- orthorhombic NbTiGe4 (#22), (110) surface plane, 8.6 Å film: PBEsol work function Φ 4.13 eV
- Pb5S3Se2 (C2/m), neutral S interstitial, 30-atom cell, from the pure elements: LDA (remark: doubtful: it includes the strain energy of another functional's geometry) defect formation energy 0.73 eV
- 2H-SnS2 (P-3m1), sheet, 1 layer: LDA computed energy band gap 1.46 eV; vs experiment: SnS2 (P-3m1): band gap = 2.27 eV (monolayer)
- trigonal Mo3TaS5Se3 (#156): HSE06 (remark: doubtful) max. atomic spin moment ms 0.026 μ_B
- triclinic SnWMoTiS8 (#2): r2SCAN average distance from W to its 6 nearest neighbors 2.411 Å
- wurtzite ZnTe (#186), (10-10) surface plane, 3.7 Å film: HSE06@PBE electron affinity 2.79 eV; vs experiment: ZnTe (zincblende, F-43m): electron affinity = 3.53 eV (300 K)
- rhombohedral SnPbTe2 (#166), neutral Sn(Pb) defect, 28-atom cell, from the pure elements: PET-OMat-S (machine-learned potential) defect formation energy 0.24 eV
- orthorhombic Al5Ni3Co2 (#65): LDA near-Fermi-level density of states (DOS, window half-width ≈ 0.4 eV) 0.493 states/eV per atom
- WTiIr2O8 (Immm), (001) surface, 9.8 Å film: PBE surface energy 0.80 J m-2
- theta-Al2Cu (I4/mcm), (101) surface, 9.4 Å film: PBEsol mean NN distance 2.499 Å, film thickness t from the outermost nuclear positions 8.128 Å, smallest interatomic separation 2.429 Å
- monoclinic SnGe2O6 (#5): PBE mean atomic volume 15.7 Å³/atom
- TiW3 (C2/m), (100) surface, 4.5 Å film: PET-OMAD-S (machine-learned potential) surface energy 3.08 J m-2
- FeB-type LaSi, (001) surface plane, 11.9 Å film: r2SCAN work function Φ 3.22 eV
- orthorhombic MoCr2Si (#40): PBE density 7.470 g/cm^3, mean NN distance 2.379 Å, lattice constant a 4.627 Å, lattice constant b 6.617 Å, lattice parameter c 6.622 Å, average distance from Cr to its 14 nearest neighbors 2.707 Å
- monoclinic AgW3Ta (#8), (010) surface plane, 9.1 Å film: EAM (force field) surface energy 1.88 J m-2
- orthorhombic ordered Zr0.5Ti0.5O2 (#31): PBE mean atomic volume 11.9 Å³/atom